Computed values

DFT-HSE06 predicts that RbSbS2 (space group R-3m) has a calculated VBM–CBM gap of 1.43 eV.

r²SCAN+rVV10 predicts that ZnSc2S4 (space group Fd-3m) has a ΔEf of -1.86 eV atom⁻¹.

DFT-r2SCAN predicts that Al1 O4 Ru1 (space group I41md) has a largest atomic magnetic moment of 1.41 Bohr magnetons, a μ_0M_s of 0.00 T and an energy change from FM to the most stable non-FM ordering of -222 meV per magnetic atom.

DFT-PBEsol predicts that double perovskite strontium copper tellurate has a frontier d bandwidth Wd of 0.64 eV, a largest transfer integral within the frontier d-band manifold of 0.053 eV, a dimensionality of the strong-hopping network of 2 and a variation in orbital energy among the frontier d orbitals of 0.00 eV.